Simulation summary

Ga on Si's site next to Ga on Si's site in 4H-SiC (P63mc) (4H polytype, charge -1, spin 1/2, on the hexagonal site of Si and the hexagonal site of Si, about Cs symmetry, nucleus: C with 2 Si at 1.82 to 1.83 Å and 2 Ga at 2.01 to 2.03 Å, with the most spin) was studied in DD-PBE0 on HSE06 geometries, where its A_iso(¹³C) equals 22.6 MHz, its ¹³C anisotropic hyperfine parameter b (A∥ = a + 2b) equals 30.5 MHz and its Voronoi spin population of the atom equals 0.316 electrons. Within RPBE//r2SCAN+rVV10, the etch step *NH + HCl(g) → Cl (held as an anion, near the surface but with no covalent bond to it) + *NH-H (HCl splitting its H-Cl bond) on AlN(10-10) with all top-layer Al and N atoms singly terminated by NH2 and H, respectively (simulation cell of 0.93 nm²) (remark: not checked against measurements; other bonds change too) is found to have a product energy minus the sum of the isolated reactant energies of -0.90 eV. An O atom (bonded to 1 Ga and 2 Zn; 3.68 Å from the defect) at an O vacancy with one H 2.9 Å away (charge -1; as H on metal; the missing O was bonded to 4 Zn; the metals nearest to the vacant site are Zn at 1.1 Å, Zn at 1.6 Å, Zn at 2.2 Å, Zn at 3.2 Å and Zn at 3.3 Å) in amorphous In-Ga-Zn oxide (In:Ga:Zn = 1:1:4) was studied in LAK on r2SCAN geometries (remark: such values missed their lab check; a learned potential made the glass; metals trap two of the electrons, and in HSE06 such forms are almost never as stable as charge +1; includes a lasting rearrangement of the glass), where its oxygen-17 quadrupolar coupling C_Q equals 4.96 MHz. Within RPBE on r2SCAN+rVV10 geometries, a ferroelectric Pca2_1 HfO2(001) film sandwiched between W(110) electrodes under short-circuit conditions (8 cation planes thick, bcc W strained to fit the film, abrupt single-domain model, polarization counted from cubic fluorite, with 1/2 N added for each outermost cation at its top interface) (remark: not checked against measurements; such voltages were far off in lab checks, mostly with the wrong sign) is found to have a built-in bias from the top-minus-bottom electron barrier difference at zero electric displacement of -0.09 V. Those unreacted O-H bonds that were held in place (3 per cell) around the step Mo(CO)6 → Mo(CO)5* + CO on OH-covered monoclinic HfO2(-111) (2.3 terminal OH nm⁻², 2.3 bridging OH nm⁻²) (in-plane cell area of 1.3 nm²) was studied in finite-field PBEsol (remark: not checked against measurements; the product may have lower forms; each bond is taken as a local mode), where its integrated molar absorption coefficient summed over their IR stretching bands (after the step, field normal to the surface) equals 74 km/mol. Within PW6B95-D3(BJ)//ωB97X-D3(BJ), gas-phase ligand exchange between RuCl4 and AlH(CH3)2 to form RuHCl3 and Al(CH3)2Cl (remark: not checked against measurements; a ground state's spin is unsure) is found to have an enthalpy change of the reaction at 298 K of -149.1 kJ/mol. An O atom (bonded to 3 Ga; 2.59 Å from the defect) at interstitial H (charge -1; as H on metal; nearest metals Ga at 1.5 Å, Ga at 2.4 Å, Ga at 3.1 Å, Ga at 3.2 Å and Ga at 3.3 Å) in Ga2O3 in the amorphous state was studied in DFT-r2SCAN (remark: not checked against measurements; a learned potential made the glass; usually not the lowest form at this charge; without the cell's charged background, about 0.2 eV higher per unit of positive charge; with the core hole its sign may differ), where its O 1s binding energy shift in the initial-state approximation, relative to the O mean in the pristine film equals -0.45 eV and its initial-state O 1s core-level shift (CLS) from the same atom's binding energy in the pristine structure equals -0.62 eV. He interstitial migration in Ti2AlC (P63/mmc) (fastest in-plane direction within (001), 1 bar He, dilute limit, no compound formation) was studied in PBEsol + harmonic transition-state theory on rescaled r2SCAN geometries and vibrations (remark: not checked against measurements), where its log₁₀ of the permeability Φ (atoms m⁻¹ s⁻¹) at 100 °C equals -21.1, its log₁₀ of the permeability Φ (atoms m⁻¹ s⁻¹) at 400 °C equals -4.5 and its log₁₀ of the permeability Φ (atoms m⁻¹ s⁻¹) at 800 °C equals 3.2. Interstitial O in VSi2 (P6222) (under 1 bar each of H2O and H2, if no compound forms) was studied in DFT-r2SCAN (remark: not checked against measurements), where its log10 of the equilibrium concentration of dissolved O in atoms per host atom at 100 °C equals -35.8, its log10 of the equilibrium concentration of dissolved O in atoms per host atom at 400 °C equals -20.7 and its log10 of the equilibrium concentration of dissolved O in atoms per host atom at 800 °C equals -13.6. the MoSi2(110) surface step SiCl3CH3(a) → SiCl2CH3(a) + Cl(a) (tetragonal phase, Mo/Si-terminated) was studied in optB88-vdW//rev-vdW-DF2 (remark: not checked against measurements), where its ΔE_r (each adsorbed species calculated separately) equals -0.31 eV. Within optB86b-vdW on r2SCAN geometries, In on Si's site in CoSi2 (Fm-3m) (remark: not checked against measurements; may not be converged with the cell's size) is found to have a defect formation energy of dissolved In, chemical potentials fixed by bulk In and bulk Si of 2.02 eV. Within r2SCAN ΔSCF, the vacancy-Mg pair (VGa–MgGa) in 3C-gallium(III) phosphide (charge -2, atom: Ga with 4 P at 2.35 to 2.66 Å, 3.6 Å from the defect) (remark: such values missed their lab check, which had only other elements; one k-point can split like atoms by about 0.3 eV) is found to have a Ga 2p core-level shift relative to the perfect crystal of -0.19 eV, an initial-state term of ΔE_B(Ga 2p) (defective minus perfect crystal) of -0.11 eV and a final-state term of the Ga 2p CLS (referenced to the defect-free bulk) of -0.08 eV.